First-principles data

| Crystal | Space group | System | Functional | Remark | Result |
|---|---|---|---|---|---|
| indium zinc oxide (amorphous, 1 In per 5 Zn) | - | O atom (neighbours Zn at 1.86 Å (which has 3 O), Zn at 1.95 Å (4 O), Zn at 2.14 Å (4 O), In at 2.17 Å (5 O); 2.46 Å from the defect) at an O vacancy (charge +2; the missing O was bonded to 1 In and 3 Zn; nearest metals Zn at 2.0 Å, Zn at 2.2 Å, Zn at 2.5 Å, In at 2.6 Å and In at 3.3 Å) | LAK with a full core hole on r2SCAN geometries | such values missed their lab check; a learned potential made the glass | O K-edge XANES onset shift (same atom, with defect minus without) -0.63 eV; shift in the center of gravity of the O K-edge absorption relative to the same atom without the defect -0.20 eV |
| non-crystalline In–Ga–Zn oxide with [In]:[Ga]:[Zn] = 1:2:1 | - | Zn atom (bonded to 5 O; 3.51 Å from the defect) at interstitial H (charge +1; as a hydroxyl; nearest metals Ga at 2.4 Å, Ga at 2.5 Å, In at 2.6 Å, Ga at 2.7 Å and In at 3.0 Å) | DFT (r2SCAN) | such values missed their lab check; a learned potential made the glass | ⁶⁷Zn quadrupole coupling constant (C_Q) 11.5 MHz; η (EFG) 0.31 |
| MgO | Fm-3m | Os on Mg's site, charge -1, spin 1/2, about D4h symmetry, nucleus: Mg with 6 O at 2.08 to 2.13 Å, 2.94 Å from the atom with the most spin, mean of 4 alike | r2SCAN on HSE06 geometries | the isotropic part lacks core polarization | ²⁵Mg Fermi contact term a_iso -0.48 MHz; anisotropic ²⁵Mg hyperfine coupling constant b (A∥ = a + 2b) -0.13 MHz |
| Cl-substituted α-Al2O3(1-102) (initially bare, 1.6 O replaced per nm², 2 Cl per replaced O) | - | surface area of 1.22 nm² per cell | r2SCAN+rVV10 | a rebuilt layer, which a real surface needn't reach; from a provisional projection | baseline mean ICOHP per surviving Al–O back bond, prior to modification, surface Al that goes on to bond 1 added Cl -4.99 eV; post-modification mean ICOHP of surviving back bonds to O at surface Al bonded to 1 added Cl -4.86 eV |
| Sc in place of one Nb atom in the top plane of the Nb(110) surface | - | - | BEEF-vdW on rescaled rev-vdW-DF2 geometries | the same calculation in rev-vdW-DF2 missed its lab check on pure metals | formation energy of substitutional Sc on the Nb site (referenced to the elemental solids) -0.33 eV; seg. energy (ref. like site at depth 4.6 Å, negative favors this site) -0.93 eV |
| decomposition of MoO2Cl2* to MoO2Cl* + Cl* over silicon-terminated Mo3Si(110) with preadsorbed iodine (5.9 atoms/nm²) | - | in-plane cell area 1.35 nm² | harmonic transition-state theory on rev-vdW-DF2 | this method missed its lab check on clean surfaces' barriers; the barrier may be far too high, as the path may not begin at the reactant's lowest pose; the layer rearranges into a higher form than its reference, and a lower one may exist; may be too fast, as any rise to the separated fragments isn't counted | log10 of the forward rate coefficient in s⁻¹ at 200 °C 1.4; log10 of the forward rate coefficient in s⁻¹ at 300 °C 3.4; log10 of the forward rate coefficient in s⁻¹ at 400 °C 4.7; log10 γ (reaction probability per gas-phase collision with the surface, no blocking by the layer, 300 °C) -10.1 |
| wurtzite GaN | P63mc | Sc on Ga's site next to a vacancy of N, charge +2, spin 1/2, about Cs symmetry, nucleus: Sc with 3 N at 2.02 to 2.05 Å, part of the defect and with the most spin | PBEsol on HSE06 geometries | not checked against measurements | nuclear quadrupole coupling constant of ⁴⁵Sc -34.1 MHz |
| monoclinic HfO2(001) hydroxylated to 7.6 bridged OH groups/nm² | - | surface O atom (bonded to 2 Hf, and to Mo of the adsorbate; 0.3 Å below the adsorbate-free surface's top heavy atom) beside intact adsorbed MoO2Cl2, at a coverage of 0.95/nm² | PBEsol ΔSCF on r2SCAN+rVV10 geometries | its lab check passed, but had no case like this | O 1s BE (vs. E_vac of the adsorbate-free surface, one-point calibration to experiment) 536.06 eV; O 1s core-level shift with respect to the substrate line 0.66 eV |